Computed values

HfSeH<sub>2</sub> (R3m) by mBJ => calculated smallest direct gap 1.870 eV
potassium strontium arsenide KSrAs (F-43m) by DFT (LDA) => elastic constant C44 12.01 GPa, Poisson's ratio (Hill average) 0.290, longitudinal speed of sound in a polycrystal 3.843 km/s, transverse speed of sound in a polycrystal 2.090 km/s, elastic Debye temperature 214.9 K
magnesium copper tin sulfide MgCu<sub>2</sub>SnS<sub>4</sub> (P-42m), on the lattice of MgCu2SnSe4 by LAK => calculated smallest direct gap 0.288 eV [experimental value: unstrained MgCu2SnS4 (I-42m): band gap 1.6 eV]
Y3InN (Pm-3m), +1.5% biaxial strain in the (001) plane by DFT-HSE06 => volume 22.7 Å³ per atom
potassium gadolinium telluride KGdTe<sub>2</sub> (R-3m), +1.6% uniaxial strain along [0001], other dimensions held by DFT-r2SCAN => net moment 1.75 μB per atom
Cd<sub>2</sub>MgSSe<sub>2</sub> (P3m1) by DFT-HSE06 => calculated band gap 1.10 eV
Ir3In2Al (P4/mmm), +3.6% biaxial strain in the (001) plane by DFT-r2SCAN (remark: without LO-TO splitting) => top optical phonon 346 cm⁻¹
YCoAl<sub>5</sub> intermetallic (P4/mmm), +3% uniaxial strain along [100] by DFT-r2SCAN => lattice constant c 6.799 Å, density 3.851 g/cm³, mean distance to the nearest neighbour 2.612 Å, shortest distance from Al to its first shell of neighbours 2.442 Å, longest distance from Al to its first shell of neighbours 3.024 Å, mean transverse strain -0.423 %
ScAlGe<sub>2</sub>O<sub>7</sub> (C2) by DFT-r2SCAN => lowest optical phonon at the zone centre (negative if imaginary) 46.82 cm⁻¹, mean electronic relative permittivity 3.476, long-wavelength refractive index (mean over directions) 1.864
InAl4N5 (I-4) by DFT-r2SCAN => energy of formation -1.28 eV per atom
calcium cobalt oxide CaCo<sub>2</sub>O<sub>6</sub> (P-31m) by optB86b-vdW => density of states within about 0.2 eV of the Fermi level 0.568 states/eV per atom, spin polarisation near the Fermi level -93.05 %, largest spin moment on one atom 1.072 μB
Zn6SeTe5 (P-4m2) by DFT-PBEsol => bulk modulus 52 GPa
tantalum tin selenide TaSnSe<sub>2</sub> (P-6m2), -2.25% uniaxial strain along [1-100], other dimensions held by DFT-r2SCAN => lowest optical phonon at the zone centre (negative if imaginary) 31.59 cm⁻¹
SnTiGe2Te2 (P4mm), +2.4% uniaxial strain along [001] by DFT-r2SCAN => density of states within about 0.2 eV of the Fermi level 0.480 states/eV per atom
wurtzite BeSe by DD-r2SCANH => calculated band gap 4.61 eV [experimental value: BeSe (F-43m): band gap 4.0 eV]
LuBaO<sub>2</sub>Cl (P4mm) by BLYP => volume 23.8 Å³ per atom